Computed values

Compound, Space group, System, Theory, Remark, Result, lab value
Al2PSb, "R3m, no. 160", ε_biax = +1% in the (0001) plane, DFT (PBE), -, lowest q = 0 optical phonon frequency ν_opt (minus sign if imaginary) 75.84 1/cm, -
LiCoSc2, "Fm-3m, no. 225", -, r2SCAN meta-GGA, "doubtful: differences from other cells or methods may come from unequal k-meshes, smearings or other settings", lowest q = 0 optical phonon frequency ν_opt (minus sign if imaginary) 160.6 1/cm, -
WMoS2Se2, P-6m2, -1.5% biaxial strain in the (0001) plane, PET-OMat-S+D3(BJ) (machine-learned potential), -, lowest q = 0 optical phonon frequency ν_opt (minus sign if imaginary) 27.51 1/cm, -
AuPtAl4, "Cccm, no. 66", -, PET-OMat-S (machine-learned potential), -, lowest q = 0 optical phonon frequency ν_opt (minus sign if imaginary) 31.24 1/cm, -
GeSe, -, "nanosheet, uniaxial Δa/a0 = +1.5%, with a the shortest lattice vector", DFT-LDA, -, lowest q = 0 optical phonon frequency ν_opt (minus sign if imaginary) 60.48 1/cm, -
Pb2ZrTiO6, "I4/m, no. 87", -, BLYP, -, lowest q = 0 optical phonon frequency ν_opt (minus sign if imaginary) -104.3 1/cm, -
AlN, F-43m, -1% uniaxial strain along [001], r2SCAN meta-GGA, -, lowest q = 0 optical phonon frequency ν_opt (minus sign if imaginary) 662.0 1/cm; average high-frequency dielectric constant 4.253; direction-averaged n(0) 2.062; birefringence n∥ − n⊥ relative to the optic axis 0.002, "unstrained AlN (P63mc): refractive index 2.15 (infrared); unstrained AlN (zinc blende, F-43m): electronic permittivity 4.2"
NiSi2, Fm-3m, +2.4% uniaxial strain along [001], PET-OMat-S (machine-learned potential), -, lowest q = 0 optical phonon frequency ν_opt (minus sign if imaginary) 269.8 1/cm, -
WMoN2, "P-3m1, no. 164", -, MACE-MPA-0 (machine-learned potential), -, lowest q = 0 optical phonon frequency ν_opt (minus sign if imaginary) 130.5 1/cm, -
SnGeN2, "P2_1/c, no. 14", -, SevenNet-0 (machine-learned potential), -, lowest q = 0 optical phonon frequency ν_opt (minus sign if imaginary) 66.19 1/cm, -
B2 YZn, "Pm-3m, no. 221", ε_biax = -2% in the (111) plane, DFT-LDA, -, lowest q = 0 optical phonon frequency ν_opt (minus sign if imaginary) 144.5 1/cm, -
TlI, -, sheet, DFT-LDA, -, lowest q = 0 optical phonon frequency ν_opt (minus sign if imaginary) 20.37 1/cm, -
Zr2Ti2CN3, "R3m, no. 160", -, PET-OMAD-S (machine-learned potential), -, lowest q = 0 optical phonon frequency ν_opt (minus sign if imaginary) 124.9 1/cm, -
BaCdFeH6, "F-43m, no. 216", -, SevenNet-0 (machine-learned potential), -, lowest q = 0 optical phonon frequency ν_opt (minus sign if imaginary) -460.6 1/cm, -
NbCo2Ti, P4/mmm, -, DFT (PBE), -, lowest q = 0 optical phonon frequency ν_opt (minus sign if imaginary) 130.8 1/cm, -
Ga5PAs2Sb2, "R3m, no. 160", -, PET-OMAD-S (machine-learned potential), -, lowest q = 0 optical phonon frequency ν_opt (minus sign if imaginary) 35.68 1/cm, -